r2SCAN-L gives the titanium vanadium sulfide TiVS<sub>2</sub> (P-3m1, No. 164) (remark: doubtful: it includes the strain energy of another functional's geometry) an energy relative to the P-31m order of 0.426 meV/atom.
BEEF-vdW predicts that CoNiCl6 (R-3m) (remark: doubtful: it includes the strain energy of another functional's geometry) has an energy relative to the P-31m order of 0.330 meV/atom.